First-principles data

compound, system, theory, remark, φ (uncoated substrate) [eV]
bare Pt(111) surface, "ordered monolayer of the phosphonic acid C12H24F3O3P (R-PO(OH)2 → RPO3H* + ½ H2, R = 12,12,12-trifluorododecyl), 4.28 molecules/nm², 2 per cell", optB88-vdW on rev-vdW-DF2 geometries, not checked against measurements; noisy by about 0.05 eV, 6.00
uncoated beta-Mo2N(001), "ordered monolayer of the carboxylic acid C9H18O2 (R-COOH → RCOO* + ½ H2, R = octyl), 3.69 molecules/nm², 2 per cell", BEEF-vdW on rev-vdW-DF2 geometries, not checked against measurements; r2SCAN+rVV10's magnetism here may be an artefact, 4.06